DFT results

According to r²SCAN, BaPuF6 in C2 has a cell volume per atom of 14.3 Å3/atom.

According to r²SCAN, Be10Al2C5N2 in R-3m (NSP calculation) has a cell volume per atom of 7.5 Å3/atom.